{"compound": "4H-SiC", "system": "iron atom occupying a silicon lattice site, 4H structure, defect on Si_h with net charge +2 and 2 unpaired electrons, carrier scattering not included, 1e20 defects per cm³, mean over crystal directions", "method": "HSE06 (partly with r2SCAN force constants) + T-matrix and Boltzmann transport", "remark": "the same calculation in r2SCAN missed its lab check on dopants that give free carriers; the defect's scattering is probably a little low; leaves out scattering by the defect's spin or reorientation; from a small supercell, whose images affect the defect strongly", "lattice contribution to thermal conductivity at 300 K including boundary scattering with Lb = 20 nm [W m-1 K-1]": 24.7, "lattice contribution to thermal conductivity at 300 K including boundary scattering with Lb = 100 nm [W m-1 K-1]": 52.5, "lattice contribution to thermal conductivity at 300 K including boundary scattering with Lb = 1000 nm [W m-1 K-1]": 103}
{"compound": "BN", "space_group": "F-43m", "system": "interstitial Si, charge +2, no free-carrier scattering, 1e20 defects/cm³", "method": "r2SCAN + T-matrix and Boltzmann transport", "remark": "this method missed its lab check on dopants that give free carriers; the defect's scattering is probably a little low", "lattice contribution to thermal conductivity at 300 K including boundary scattering with Lb = 20 nm [W m-1 K-1]": 47.6, "lattice contribution to thermal conductivity at 300 K including boundary scattering with Lb = 100 nm [W m-1 K-1]": 95.7, "lattice contribution to thermal conductivity at 300 K including boundary scattering with Lb = 1000 nm [W m-1 K-1]": 138}
{"compound": "monoclinic Ga2O3", "system": "manganese atom occupying a gallium lattice site, octahedrally coordinated Ga site, +1 charge state, spin with 3 unpaired electrons, without carrier scattering, 1e20 cm⁻³ defects, averaged over crystal directions", "method": "PBEsol (partly with r2SCAN force constants) + T-matrix and Boltzmann transport", "remark": "the same calculation in r2SCAN missed its lab check on dopants that give free carriers; leaves out scattering by the defect's spin or reorientation", "phonon thermal conductivity at 300 K with the defect's mass mismatch but unchanged force constants [W m-1 K-1]": 16.9}
{"compound": "rhombohedral ZnInGaO4", "space_group": "R3m", "system": "gadolinium atom occupying an indium lattice site, ordered model, charge q = 0, n_def = 1×10²⁰ cm⁻³", "method": "HSE06 (partly with r2SCAN force constants) + T-matrix and Boltzmann transport", "remark": "the same calculation in r2SCAN missed its lab check; the real, disordered material conducts heat much less well", "κ_lat perpendicular to c at 300 K [W m-1 K-1]": 25.1, "c-axis lattice thermal conductivity κL at 300 K [W m-1 K-1]": 16.6}
{"compound": "cubic C", "space_group": "Fd-3m", "system": "substitutional cobalt impurity, charge state -2, 3 unpaired electrons, free-carrier scattering neglected, defect concentration 1 × 10²⁰ cm⁻³", "method": "r2SCAN + T-matrix and Boltzmann transport", "remark": "this method missed its lab check on dopants that give free carriers; leaves out scattering by the defect's spin or reorientation", "phonon thermal conductivity at 300 K with the defect's mass mismatch but unchanged force constants [W m-1 K-1]": 658, "phonon thermal conductivity at 300 K with defect-induced force-constant changes but no mass difference [W m-1 K-1]": 917}
{"compound": "ZnO", "system": "nitrogen interstitial, 1 × 10^20 defects per cm^3, each with charge +1 and 2 unpaired electrons, no scattering by free carriers, mean over crystal directions", "method": "HSE06 (partly with r2SCAN force constants) + T-matrix and Boltzmann transport", "remark": "the same calculation in r2SCAN missed its lab check on dopants that give free carriers; the defect's scattering is probably a little low; leaves out scattering by the defect's spin or reorientation; from a small supercell, whose images affect the defect strongly", "lattice thermal conductivity κL at 300 K with the defect modeled as a massless force-constant perturbation [W m-1 K-1]": 41.5}
{"compound": "ZnTe", "space_group": "F-43m", "system": "Si on Zn's site, neutral, Si relaxed off the site, like an interstitial beside a vacancy, 1e20 defects/cm³", "method": "HSE06 (partly with r2SCAN force constants) + T-matrix and Boltzmann transport", "remark": "the same calculation in r2SCAN missed its lab check", "lattice contribution to thermal conductivity at 300 K including boundary scattering with Lb = 20 nm [W m-1 K-1]": 2.18, "lattice contribution to thermal conductivity at 300 K including boundary scattering with Lb = 100 nm [W m-1 K-1]": 3.93, "lattice contribution to thermal conductivity at 300 K including boundary scattering with Lb = 1000 nm [W m-1 K-1]": 7.14}
{"compound": "β-Si3N4", "space_group": "P6_3/m", "system": "phosphorus atom occupying a nitrogen lattice site, 6h N site, charge -2, P relaxed off-centre, no free-carrier scattering, 1×10²⁰ cm⁻³, direction-averaged", "method": "HSE06 (partly with r2SCAN force constants) + T-matrix and Boltzmann transport", "remark": "the same calculation in r2SCAN missed its lab check on dopants that give free carriers; this method makes the pure crystal's conductivity far too high", "phonon thermal conductivity at 300 K with the defect's mass mismatch but unchanged force constants [W m-1 K-1]": 165}
{"compound": "monoclinic HfO2", "space_group": "P21/c", "system": "Ni on Hf's site, charge -2, 2 unpaired electrons, no free-carrier scattering, 1e20 defects/cm³, averaged over directions", "method": "r2SCAN + T-matrix and Boltzmann transport", "remark": "this method missed its lab check on dopants that give free carriers; leaves out scattering by the defect's spin or reorientation; the host's anharmonic force constants fit less well than usual", "phonon thermal conductivity at 300 K with the defect's mass mismatch but unchanged force constants [W m-1 K-1]": 12.4}
{"compound": "ZnSe", "system": "silicon atom occupying a zinc lattice site, [defect] = 1×10²⁰ cm⁻³, q = +2, ignoring scattering from mobile carriers", "method": "r2SCAN + T-matrix and Boltzmann transport", "remark": "this method missed its lab check on dopants that give free carriers", "phonon thermal conductivity at 300 K with the defect's mass mismatch but unchanged force constants [W m-1 K-1]": 17.0}
{"compound": "GaAs", "system": "chlorine interstitial, defect charge +1, carrier-phonon scattering not included", "method": "HSE06 (partly with r2SCAN force constants) + T-matrix and Boltzmann transport", "remark": "the same calculation in r2SCAN missed its lab check on dopants that give free carriers; the defect's scattering is probably a little low; from a small supercell, whose images affect the defect strongly; rough, as an atom is too loosely held to be harmonic", "lattice contribution to the thermal conductivity at 300 K with 1 × 10¹⁷ defects per cm³ [W m-1 K-1]": 46.1, "phonon thermal conductivity at 300 K and a defect density of 1 × 10¹⁸ cm⁻³ [W m-1 K-1]": 45.3, "phonon contribution to the thermal conductivity at 300 K with 1 × 10¹⁹ defects per cm³ [W m-1 K-1]": 40.2, "phononic thermal conductivity at 300 K with 1 × 10²⁰ defects per cubic centimeter [W m-1 K-1]": 24.5, "lattice thermal conductivity at 300 K for a defect concentration of 1 × 10²¹ cm⁻³ [W m-1 K-1]": 10.3}